tetragonal Nb2CrCN2 (I4/mmm) was studied in HISS, where its calculated energy band gap equals 0.00 eV.

Within TM, CoNi5 (P-62m) (+2% biaxial strain in the (0001) plane, other dimensions held) is found to have a calculated energy band gap of 0.00 eV.

tetragonal AlGaPd2Sr (I-4m2) was studied in PBEsol, where its calculated energy band gap equals 0.00 eV.

Within OFR2, hexagonal AlZn2Pd (P63/mmc) is found to have a calculated energy band gap of 0.00 eV.

C6H12N2PdS4 (P-1) was studied in HSE06+D3, where its calculated energy band gap equals 3.43 eV.

Within HSE06, monoclinic Sn5CdTe6 (C2/m) (biaxial ε∥ = +1%, (001) plane) is found to have a calculated energy band gap of 0.00 eV.

tetragonal NiCoFe2 (P4/mmm) (biaxial ε∥ = -1.5%, (110) plane) was studied in LDA, where its calculated energy band gap equals 0.00 eV.

hexagonal Sb3Se4 (P63/m) was studied in HSE06, where its calculated energy band gap equals 0.00 eV.

Within HSE06+D3(BJ), monoclinic Hf2SnSSe5 (Cm) is found to have a calculated energy band gap of 1.05 eV.

Within HSE06, orthorhombic PdAg2O2 (Immm) (biaxial ε∥ = -1%, (010) plane) is found to have a calculated energy band gap of 1.15 eV.

Cd4STe3 (P-43m) was studied in PBE0, where its calculated energy band gap equals 1.99 eV.

rhombohedral ordered In0.6Al0.4As (R-3m) was studied in r2SCAN, where its calculated energy band gap equals 0.00 eV.

Heusler FeCo2Si (sheared by +5.4% between the [001] and [110] axes) was studied in HSE06, where its calculated energy band gap equals 0.00 eV.

WNi3 (P63/mmc) was studied in PBEsol, where its calculated energy band gap equals 0.00 eV.

Within r2SCAN, BiTaO4 (P2/c) (on the lattice of InTaO4) is found to have a calculated energy band gap of 2.83 eV. In experiments on unstrained BiTaO4 (phase not stated), the band gap is 2.7 eV.

Within DD-RSH-CAM, triclinic C2H8Cl2N4Se2Zn (P-1) is found to have a calculated energy band gap of 6.39 eV.

Within rVV10, tetragonal UPSe (P4/nmm) is found to have a calculated energy band gap of 0.00 eV.

orthorhombic IrAsTe (Pca21) (ε_[010] = -0.75%, uniaxial) was studied in HSE06, where its calculated energy band gap equals 1.40 eV.

rhombohedral Cd2Pb3Se5 (R-3m) (ε_[11-20] = -1%, uniaxial) was studied in optPBE-vdW, where its calculated energy band gap equals 0.35 eV.

rhombohedral W2NiLa2Sr2O12 (R-3m) (under an applied pressure of 5 GPa) was studied in PBEsol, where its calculated energy band gap equals 1.33 eV.

Within B1WC, cubic VNa3Te4 (P-43m) is found to have a calculated energy band gap of 2.08 eV.

Within HSE06, a 2D form of SnWSeS3 is found to have a calculated energy band gap of 0.00 eV.

tetragonal Ni2TaSi2 (I4/mmm) was studied in TM, where its calculated energy band gap equals 0.00 eV.

Within PBEsol+DMFT, tetragonal NiBa2O3F (P4/nmm) is found to have a calculated energy band gap of 0.00 eV.

Ca2MgZnN (P4/mmm) was studied in AM05, where its calculated energy band gap equals 0.00 eV.

Within MN12-SX, tetragonal Ba4Sb2S (I4/mmm) is found to have a calculated energy band gap of 1.12 eV.

CaSc2O4 (Pnma) (+4.5% uniaxial strain along [010], other dimensions held) was studied in PBE0, where its calculated energy band gap equals 5.94 eV.

Within evGW0@PBEsol, SrSn3Ti4O12 (Amm2) (at 16 GPa) is found to have a calculated energy band gap of 2.80 eV.

trigonal YCaNaF6 (P3) was studied in r2SCAN, where its calculated energy band gap equals 8.61 eV.

Within r2SCAN, orthorhombic IrRhMo4WTa (Pmm2) is found to have a calculated energy band gap of 0.00 eV.

tetragonal ordered SrSe0.5Te0.5 (P4/nmm) was studied in SCAN, where its calculated energy band gap equals 2.32 eV.

Within MS2, monoclinic Mo2TiSi3Ge3 (C2) (ε_[010] = +2.4%, uniaxial) is found to have a calculated energy band gap of 0.00 eV.